Calculated properties

At the G0W0+BSE level, LiAgCrO4 [I-4] (+1.2% uniaxial strain along [001]) shows an Eb^exc of the direct-exciton ground state of 1.433 eV, a lowest bright exciton energy of 3.254 eV, an energy at which optical absorption first reaches 10 per micrometre of 3.335 eV, a R at 589 nm of 10.17 % and a real part of the complex refractive index at 589 nm of 1.937. At the HSE06+BSE level, cubic K3WO4F [P-43m, no. 215] shows an Eb^exc of the direct-exciton ground state of 2.538 eV, a lowest bright exciton energy of 4.071 eV and an index of refraction n at a wavelength of 589 nm accounting for electron-hole attraction of 1.629. At the G0W0+BSE level, tetragonal Ca2HfTiO6 [I4/m, no. 87] (P = 3 GPa) shows an Eb^exc of the direct-exciton ground state of 0.521 eV, a lowest bright exciton energy of 4.586 eV and an index of refraction n at a wavelength of 589 nm accounting for electron-hole attraction of 2.237. At the HSE06+BSE level, C7H9N [Fdd2] (at 2 GPa) shows an Eb^exc of the direct-exciton ground state of 2.350 eV, a lowest bright exciton energy of 4.098 eV and an index of refraction n at a wavelength of 589 nm accounting for electron-hole attraction of 1.832. According to HSE06+BSE, monoclinic C2H8BrN [C2/m, no. 12] (at the lattice parameters of C2H8IN) has an Eb^exc of the direct-exciton ground state of 1.508 eV, a lowest bright exciton energy of 4.367 eV and an index of refraction n at a wavelength of 589 nm accounting for electron-hole attraction of 1.740. According to HSE06+BSE, orthorhombic Li2MgF4 [Cmmm, no. 65] has an Eb^exc of the direct-exciton ground state of 2.087 eV, a lowest bright exciton energy of 8.046 eV and an index of refraction n at a wavelength of 589 nm accounting for electron-hole attraction of 1.427. According to HSE06+BSE, tetragonal K3ScF6 [I4/m, no. 87] has an Eb^exc of the direct-exciton ground state of 2.969 eV, a lowest bright exciton energy of 6.061 eV and an index of refraction n at a wavelength of 589 nm accounting for electron-hole attraction of 1.488. According to HSE06+BSE, triclinic C4H12F4O2Se2Sn2 [P-1, no. 2] has an Eb^exc of the direct-exciton ground state of 1.559 eV, a lowest bright exciton energy of 3.411 eV and an index of refraction n at a wavelength of 589 nm accounting for electron-hole attraction of 1.960.